DFT results

ωB97M-V//ωB97X-D3(BJ) run on the gas-phase reaction MoOF4 + Si(NH2)(OSiH3)3 → MoO(NH2)F3 + SiF(OSiH3)3, second reactant: a molecular model of an amino group on oxide; surface modeled: silicon oxynitride (remark: not checked against measurements) finished: activation enthalpy at 298 K (from separated reactants, singlet path) = -19.0 kJ/mol
HSE06 on r²SCAN geometries run on amorphous InGaZnO4 of low density (4.75 g/cm³), O atom (bonded to 2 In and 1 Ga at 1.86 to 2.15 Å), defect-free, quenched sample 4 (remark: such values missed their lab check; a learned potential made the glass) finished: quadrupole coupling C_Q of ¹⁷O = 6.34 MHz
r2SCAN run on silver impurity at the asymmetric Σ9 CSL boundary on (111)/(-1-15), tilted about [1-10], in fcc Cu, substituting for Cu 3.4 Å from the boundary plane, one solute atom per 1.00 nm² (remark: this method missed its lab check) finished: segregation energy from a substitutional site in bulk Cu (negative if bound) = -0.20 eV
r2SCAN run on amorphous In-Ga-Zn oxide (In:Ga:Zn = 2:2:1), O atom (bonded to 2 In and 1 Ga; 3.90 Å from the defect) at interstitial H (charge -1; as H on metal; nearest metals Ga at 1.6 Å, In at 1.9 Å, Ga at 2.7 Å, Zn at 3.1 Å and Ga at 3.2 Å) (remark: not checked against measurements; a learned potential made the glass; usually not the lowest form at this charge; without the cell's charged background, about 0.2 eV higher per unit of positive charge; with the core hole its sign may differ) finished: initial-state O 1s binding-energy shift (relative to its element's mean in the defect-free film) = -0.32 eV, initial-state O 1s binding-energy shift (relative to the same atom without the defect) = -0.17 eV